CCSD(T)//ωB97X-D3(BJ) predicts that the gas-phase dissociative electron attachment e⁻ + MoCpCl → MoCl⁻ + Cp (remark: not checked against measurements; a ground state's spin is unsure) has a 0 K thermochemical threshold energy of 2.81 eV.
B2GP-PLYP-D3(BJ)//ωB97X-D3(BJ) predicts that the gas-phase dissociative electron attachment e⁻ + AlMe3(C2H4) → AlMe3⁻ + C2H4 (remark: not checked against measurements) has a 0 K thermochemical threshold energy of 0.40 eV.